SrFe2AsN (space group Cmcm) by r2SCAN meta-GGA => density 6.15 g/cm³, energy above competing phases 34 meV/atom, cohesive energy 4.37 eV/atom, states at Fermi level 0.11 per eV per atom
Tm(OH)3 (thulium hydroxide) (space group Cc) by HSE06 hybrid DFT (remark: 4f levels left out) => theoretical least direct gap 6.64 eV
Gd2Mg3Au5 (space group I4/m) by DFT (PBE) => volume 21 Å³ per atom
Sc3SbTe3 (space group P21/m) by r2SCAN meta-GGA => magnetic moment 0.0 μB per atom
Sc3AlC4 (space group Immm) by r2SCAN meta-GGA => formation energy -0.6 eV per atom
BaNi2BeGe (space group Pnma) by r2SCAN+rVV10 => volume 19 Å³ per atom
RbNiO2 (space group Cmcm) by r2SCAN+rVV10 => formation energy -1.3 eV per atom
Mn2TiIrO6 (space group R3) by r2SCAN+U => largest atomic moment 4.01 μB, magnetisation 0.96 T, size of the spin polarisation at Fermi level 100 %, lead of parallel spins over the best other order 30.5 meV per magnetic atom